First-principles data

We ran DFT-PBEsol on a V(Ni)× center (next to 8 Mg and 6 Ni) in Mg3ScNi4 (P4/mmm, #123) (32-atom cell, μ_i = μ_i(pure element)) and found that its formation enthalpy is 0.45 eV. When the (100) face of YCu4Zn2 (I4/mmm, #139) (6.4 Å slab) is calculated with DFT-PBEsol, the surface energy γ is 1.63 J/m². When the (010) surface of CaCuIn2 (Cmcm) (5.3 Å film) is calculated with DFT (r2SCAN) (remark: doubtful), the WF is 3.11 eV. We ran DFT (r2SCAN) on the (100) face of Sn2HgBi2 (P4/mbm, #127) (12.9 Å slab) and found that its mean density of states in a window of roughly ±0.2 eV centred on E_F is 0.261 states/eV per atom. When HfTa2NbN4 (P3m1) is calculated with DFT-PBEsol, the mean density of states in a window of roughly ±0.4 eV centred on E_F is 0.232 states/eV per atom. When an In(Au) center (site 1 of 3) in La2Au4Ga3Si (C222, #21) (site fraction 1/12) is calculated with vdW-DF3-opt2, the mean density of states in a window of roughly ±0.4 eV centred on E_F is 0.469 states/eV per atom. We ran r2SCAN+rVV10 on the (10-10) face of NiAs-type aluminum phosphide (P63/mmc, #194) (18.6 Å slab) and found that its WF is 5.99 eV. When the (001) face of clinopyroxene SrCoGe2O6 (7.9 Å slab) is calculated with HSE12, the magnetization M is 0.30 Bohr magnetons per atom. When a Sb(Te) center (site 1 of 2) in SrSn2Te3 (C2/m, #12) (site fraction 1/15) is calculated with hybrid DFT (HSE06) (remark: doubtful: the cells may differ in a second way, such as a distortion that only some of them made, so their differences needn't come from the stated change), the substitution energy E_sub is 1.56 eV. We ran DFT-PBEsol on Mn substituting for Ag in hcp Ag (P63/mmc) (1 in 36) and found that its mean density of states in a window of roughly ±0.4 eV centred on E_F is 0.311 states/eV per atom, its spin polarization near E_F is -7.26 % and its maximum atom-resolved spin moment is 4.229 μB. When Fe5Co2Pt2Ni (P4mm) is calculated with DFT-PBEsol, the elastic stiffness constant C13 is 187.2 GPa, the elastic stiffness constant C33 is 292.3 GPa, the elastic stiffness constant C44 is 131.3 GPa, the maximum atom-resolved spin moment is 2.878 μB, the Poisson's ratio from the Hill-averaged bulk and shear moduli is 0.307 and the speed of sound (longitudinal, polycrystalline) is 5.461 km/s. When the (10-10) face of Sc3RhAl3Si2 (P-62m, #189) (5.7 Å slab) is calculated with vdW-DF-cx, the WF is 3.22 eV.